Computed values

VAuGa (P-62m) by optB86b-vdW+SOC (remark: not the ground state) -> density of states within about 0.2 eV of the Fermi energy 0.986 states/eV per atom, largest local magnetic moment (spin contribution) 2.069 μ_B, largest single-atom μ_orb (magnitude) 0.017 μ_B
InV2 (No. 139), +1.5% uniaxial strain along [001] by r²SCAN -> average transverse strain -0.373 %
NiAs-type ScTe (P63/mmc), +2% uniaxial strain along [1-100], other dimensions held by AM05 -> density of states within about 0.2 eV of the Fermi energy 0.874 states/eV per atom
Y2InO (R-3m) by HSE -> density of states within about 0.2 eV of the Fermi energy 0.334 states/eV per atom, average Fermi velocity 5.657 10⁵ m/s
Ga2PSb (No. 156), +1% uniaxial strain along [1-100] by PET-OMat-S (machine-learned potential) -> cell volume per atom 25.5 Å^3/atom
LaRa2PO6 (No. 225) by r²SCAN -> cell volume per atom 14.4 Å^3/atom
GeSe2O6 (No. 14), +1% biaxial strain in the (100) plane by r²SCAN -> cell volume per atom 14.4 Å^3/atom
Y2SiGe (No. 38) by revTPSS -> density of states within about 0.4 eV of the Fermi energy 0.515 states/eV per atom
RuCoPbO6 (P312), at 6 GPa by HSE -> cell volume per atom 10.6 Å^3/atom
Ta3V (No. 123) by HSE -> theoretical E_gap 0.00 eV
YGa4ScN6 (P3m1) by GGA-PBEsol -> cell volume per atom 12.8 Å^3/atom
PtAgCuAl (P42/mmc) by HISS -> cell volume per atom 14.5 Å^3/atom